Computed values

LDA predicts that rhombohedral In4Ga3P3As4 in R3m (remark: doubtful: it includes the strain energy of another functional's geometry) has an E_form of -0.23 eV atom⁻¹. HSE06 gives tetragonal Hf-Zn compound HfZn in P4/nmm (remark: without LO-TO splitting) a highest optical phonon frequency at Γ of 172 1/cm. PBEsol gives Rh4Pt in I4/m (on the lattice of Rh4Ni) (remark: without LO-TO splitting) a highest optical phonon frequency at Γ of 254 1/cm. PBEsol gives LaAlF6 in R-3 a calculated band-gap energy of 6.59 eV.